Computed values

At the r2SCAN level, Ta₂B [I4/mcm] (remark: has imaginary modes; without LO-TO splitting) shows an ω_max(Γ) of 571 cm-1.